Pb2HgS2I2 (C2/m, No. 12) by HSE06 hybrid DFT => minimum interatomic distance 2.341 Å
Ga2SSeTe (Cc, No. 9) by r2SCAN meta-GGA => minimum interatomic distance 2.218 Å
V2Au (C2/m, No. 12) by r2SCAN meta-GGA => minimum interatomic distance 2.472 Å
CsVSe2 (C2/c, No. 15) by r2SCAN meta-GGA => minimum interatomic distance 2.396 Å
Ru4Ni3 (C2/m, No. 12) by r2SCAN meta-GGA => minimum interatomic distance 2.523 Å
PdNi3 (C2/m, No. 12) by DFT (PBEsol) => minimum interatomic distance 2.457 Å
BiGaO3 (P21/c, No. 14) by HSE06 hybrid DFT => minimum interatomic distance 1.875 Å
MgSc5Se6 (C2/m, No. 12) by r2SCAN meta-GGA => minimum interatomic distance 2.672 Å
Hf2Ti3Ge4 (P21/c, No. 14) by r2SCAN meta-GGA => minimum interatomic distance 2.526 Å
Hf3PTe3 (P21/m, No. 11) by r2SCAN meta-GGA => minimum interatomic distance 2.530 Å
Ru3Co3Ni2Al4 (P2/m) by DFT (PBEsol) => minimum interatomic distance 2.431 Å
Ba8Au2P (C2/m, No. 12) by DFT (PBEsol) => minimum interatomic distance 3.067 Å